Computed values

GGA-PBEsol run on Cr8N (P42/mnm, no. 136), on the lattice of V8N finished: nearest-neighbor distance averaged over all atoms = 2.167 Å, Cr-site bond distance averaged over the first neighbor shell = 2.479 Å
HSE06+D3 run on C6H8N2O2 (P21/c, no. 14) finished: calculated Eg = 3.26 eV